First-principles data

gaseous Ta(NtBu)(NH2), name: amido(tert-butylimido)tantalum by binary-encounter-Bethe (BEB) theory on G0W0 levels//ωB97X-D3(BJ) (remark: not checked against measurements) -> total electron-impact ionization cross section at 8 eV 0.763 Å², total electron-impact ionization cross section at 10 eV 1.82 Å², total electron-impact ionization cross section at 12 eV 3.23 Å², total electron-impact ionization cross section at 15 eV 6.03 Å², total electron-impact ionization cross section at 20 eV 11.2 Å², total electron-impact ionization cross section at 30 eV 17.9 Å²
gaseous ScI2, name: scandium diiodide by binary-encounter-Bethe (BEB) theory on G0W0 levels//ωB97X-D3(BJ) (remark: not checked against measurements) -> total electron-impact ionization cross section at 8 eV 0.0301 Å², total electron-impact ionization cross section at 10 eV 0.296 Å², total electron-impact ionization cross section at 12 eV 2.61 Å², total electron-impact ionization cross section at 15 eV 5.98 Å², total electron-impact ionization cross section at 20 eV 9.83 Å², total electron-impact ionization cross section at 30 eV 13.9 Å²
gaseous CoH(chd), name: (1,3-cyclohexadiene)hydridocobalt by binary-encounter-Bethe (BEB) theory on G0W0 levels//ωB97X-D3(BJ) (remark: not checked against measurements) -> total electron-impact ionization cross section at 8 eV 0.0438 Å², total electron-impact ionization cross section at 10 eV 0.614 Å², total electron-impact ionization cross section at 12 eV 1.51 Å², total electron-impact ionization cross section at 15 eV 3.48 Å², total electron-impact ionization cross section at 20 eV 7.36 Å², total electron-impact ionization cross section at 30 eV 13.2 Å²
gaseous Pt(MeCp)Me2(NH2), name: amidodimethyl(methylcyclopentadienyl)platinum by binary-encounter-Bethe (BEB) theory on Hartree-Fock orbitals with an ωB97M-V threshold (remark: not checked against measurements) -> total electron-impact ionization cross section at 8 eV 0.00750 Å², total electron-impact ionization cross section at 10 eV 0.877 Å², total electron-impact ionization cross section at 12 eV 1.97 Å², total electron-impact ionization cross section at 15 eV 4.37 Å², total electron-impact ionization cross section at 20 eV 10.1 Å², total electron-impact ionization cross section at 30 eV 18.8 Å²
gaseous VCpF, name: (cyclopentadienyl)fluorovanadium by binary-encounter-Bethe (BEB) theory on G0W0 levels//ωB97X-D3(BJ) (remark: not checked against measurements) -> total electron-impact ionization cross section at 8 eV 0.0170 Å², total electron-impact ionization cross section at 10 eV 0.398 Å², total electron-impact ionization cross section at 12 eV 1.22 Å², total electron-impact ionization cross section at 15 eV 2.77 Å², total electron-impact ionization cross section at 20 eV 6.12 Å², total electron-impact ionization cross section at 30 eV 11.1 Å²
gaseous MnH, name: manganese monohydride by binary-encounter-Bethe (BEB) theory on G0W0 levels//ωB97X-D3(BJ) (remark: not checked against measurements; a ground state's spin is unsure) -> total electron-impact ionization cross section at 8 eV 0.200 Å², total electron-impact ionization cross section at 10 eV 0.630 Å², total electron-impact ionization cross section at 12 eV 1.22 Å², total electron-impact ionization cross section at 15 eV 2.05 Å², total electron-impact ionization cross section at 20 eV 3.14 Å², total electron-impact ionization cross section at 30 eV 4.27 Å²
gaseous V(OMe)3, name: trimethoxovanadium by binary-encounter-Bethe (BEB) theory on Hartree-Fock orbitals with an ωB97M-V threshold (remark: not checked against measurements; its ionization threshold is unsure) -> total electron-impact ionization cross section at 8 eV 0.0259 Å², total electron-impact ionization cross section at 10 eV 0.167 Å², total electron-impact ionization cross section at 12 eV 0.378 Å²
gaseous SnH2(PH3), name: dihydrido(phosphine)tin by binary-encounter-Bethe (BEB) theory on G0W0 levels//ωB97X-D3(BJ) (remark: not checked against measurements) -> total electron-impact ionization cross section at 8 eV 0.00197 Å², total electron-impact ionization cross section at 10 eV 0.828 Å², total electron-impact ionization cross section at 12 eV 2.04 Å², total electron-impact ionization cross section at 15 eV 3.83 Å², total electron-impact ionization cross section at 20 eV 6.72 Å², total electron-impact ionization cross section at 30 eV 9.85 Å²
gaseous Sc(OMe), name: methoxoscandium by binary-encounter-Bethe (BEB) theory on G0W0 levels//ωB97X-D3(BJ) (remark: not checked against measurements) -> total electron-impact ionization cross section at 8 eV 1.08 Å², total electron-impact ionization cross section at 10 eV 2.06 Å², total electron-impact ionization cross section at 12 eV 2.97 Å², total electron-impact ionization cross section at 15 eV 4.22 Å², total electron-impact ionization cross section at 20 eV 6.15 Å², total electron-impact ionization cross section at 30 eV 8.46 Å²
gaseous CoCp(OH2), name: aqua(cyclopentadienyl)cobalt by binary-encounter-Bethe (BEB) theory on G0W0 levels//ωB97X-D3(BJ) (remark: not checked against measurements) -> total electron-impact ionization cross section at 8 eV 0.529 Å², total electron-impact ionization cross section at 10 eV 1.66 Å², total electron-impact ionization cross section at 12 eV 2.77 Å², total electron-impact ionization cross section at 15 eV 5.03 Å², total electron-impact ionization cross section at 20 eV 8.88 Å², total electron-impact ionization cross section at 30 eV 14.6 Å²
gaseous Ta(NtBu)(NMe2)2, name: (tert-butylimido)bis(dimethylamido)tantalum by binary-encounter-Bethe (BEB) theory on G0W0 levels//ωB97X-D3(BJ) (remark: not checked against measurements) -> total electron-impact ionization cross section at 8 eV 0.296 Å², total electron-impact ionization cross section at 10 eV 1.67 Å², total electron-impact ionization cross section at 12 eV 3.41 Å², total electron-impact ionization cross section at 15 eV 7.46 Å², total electron-impact ionization cross section at 20 eV 15.9 Å², total electron-impact ionization cross section at 30 eV 27.5 Å²
gaseous InMe(NEtMe), name: (ethylmethylamido)(methyl)indium by binary-encounter-Bethe (BEB) theory on G0W0 levels//ωB97X-D3(BJ) (remark: not checked against measurements) -> total electron-impact ionization cross section at 8 eV 0.163 Å², total electron-impact ionization cross section at 10 eV 0.938 Å², total electron-impact ionization cross section at 12 eV 1.84 Å², total electron-impact ionization cross section at 15 eV 3.94 Å², total electron-impact ionization cross section at 20 eV 8.27 Å², total electron-impact ionization cross section at 30 eV 14.3 Å²
gaseous MoO2(Me-amd), name: (N,N'-dimethylacetamidinato)dioxomolybdenum by binary-encounter-Bethe (BEB) theory on G0W0 levels//ωB97X-D3(BJ) (remark: not checked against measurements) -> total electron-impact ionization cross section at 8 eV 0.0208 Å², total electron-impact ionization cross section at 10 eV 0.304 Å², total electron-impact ionization cross section at 12 eV 1.07 Å², total electron-impact ionization cross section at 15 eV 3.20 Å², total electron-impact ionization cross section at 20 eV 7.94 Å², total electron-impact ionization cross section at 30 eV 15.0 Å²